* InPdSr (space group Pnma, #62): DFT-r2SCAN mean formation energy of a set of vacancies 1.20 eV